First-principles data

Formula; Symmetry; System; Functional; Surface energy γ [J/m^2]
cubic Zn4P6N12S; I-43m, #217; (110) face; r2SCAN; 2.0